Computed values

When ordered Cd0.8Mg0.2S (space group I-4m2) is calculated with SevenNet-l3i5 (machine-learned potential), the lowest optical phonon at the zone centre (negative if imaginary) is 40.10 cm⁻¹.

When Mg2C3 (space group C2/m) is calculated with LDA, the lowest optical phonon at the zone centre (negative if imaginary) is 234.6 cm⁻¹.